When Hf2ZrSiO8 [I-4] is calculated with PBEsol, the energy of mixing from HfSiO4 and HfZrO4 in the I41/a structure is -0.096 meV/atom.